{"formula": "HgPdTl2", "sg": "P42/mnm, no. 136", "xc": "r2SCAN", "E_f [eV/atom]": -0.10}
{"formula": "Sr4Bi2Te", "sg": "I-42d", "case": "carriers: both", "xc": "HSE06 with spin-orbit coupling where it matters, averaged at 300 K", "⟨mh*⟩ (HSE06) [m_e]": 0.27}